Formula; Symmetry; System; Theory; Result
ZrTiSi2; Pmn21; -; DFT-LDA; density of states within about 0.2 eV of the Fermi level 0.315 states/eV per atom
AlCu; -; (100) film, about 11 Å thick, with Ti for the outermost Al; r2SCAN meta-GGA; "density of states within about 0.2 eV of the Fermi level 0.392 states/eV per atom; spin polarisation near the Fermi level 7.78 %; largest spin moment on one atom 1.337 μB"
tetragonal titanium diantimonide(101) slab; I4/mcm; 6.6 Å film; r2SCAN meta-GGA; density of states within about 0.2 eV of the Fermi level 0.554 states/eV per atom
L12 ZrIr3; Pm-3m; (111) surface, 9.2 Å film; r2SCAN meta-GGA; density of states within about 0.2 eV of the Fermi level 1.055 states/eV per atom
4Hb-tantalum diselenide; P6_3/mmc; 2D sheet, 1 layer; DFT (PBE); density of states within about 0.2 eV of the Fermi level 0.608 states/eV per atom
Pt; Fm-3m; -; PW91; "density of states within about 0.2 eV of the Fermi level 1.866 states/eV per atom; mean Fermi velocity 4.140 10⁵ m/s"
hexagonal titanium carbide(10-10) slab; P6_3/mmc; 12.4 Å film; DFT (PBEsol); density of states within about 0.2 eV of the Fermi level 0.142 states/eV per atom
L10 NiFe(110) slab; -; 3.6 Å film; DFT (PBE); "density of states within about 0.2 eV of the Fermi level 1.060 states/eV per atom; spin polarisation near the Fermi level -67.98 %; largest spin moment on one atom 2.909 μB"
tetragonal KFe2As2(101) slab; I4/mmm; 3.6 Å film; DFT (PBEsol); "density of states within about 0.2 eV of the Fermi level 0.627 states/eV per atom; spin polarisation near the Fermi level -72.45 %; largest spin moment on one atom 2.112 μB"
orthorhombic Zr4CN(010) slab; Cmmm; 11.5 Å film; DFT (PBEsol); density of states within about 0.2 eV of the Fermi level 0.795 states/eV per atom
orthorhombic HfNiSi2(100) slab; Pmn2_1; 7.7 Å film; optB88-vdW; density of states within about 0.2 eV of the Fermi level 0.377 states/eV per atom
tetragonal MnAu4(110) slab; I4/m; 9.1 Å film; DFT (PBEsol); "density of states within about 0.2 eV of the Fermi level 0.394 states/eV per atom; spin polarisation near the Fermi level -18.25 %; largest spin moment on one atom 3.965 μB"